DFT results

one N atom on freestanding h-BN monolayer with a 4-atom nanopore (one B and its 3 nearest neighbours missing), at the transition state for passing through by r²SCAN+rVV10 (remark: bonds of the sheet break open; changing places with one of the sheet's atoms may be far easier) -> harmonic wavenumber of the guest with the sheet held still (highest mode) 1123 cm-1, harmonic wavenumber of the guest with the sheet held still (2nd highest mode) 663 cm-1, harmonic wavenumber of the guest with the sheet held still (3rd highest mode) 143 cm-1
one O atom on free-standing graphene with a divacancy whose 4 rim atoms are replaced by O, at the transition state for passing through by r²SCAN+rVV10 (remark: bonds of the sheet break open; changing places with one of the sheet's atoms may be far easier; changing places with one of the sheet's atoms is probably far easier) -> harmonic wavenumber of the guest with the sheet held still (highest mode) 1118 cm-1, harmonic wavenumber of the guest with the sheet held still (2nd highest mode) 352 cm-1, harmonic wavenumber of the guest with the sheet held still (3rd highest mode) 239 cm-1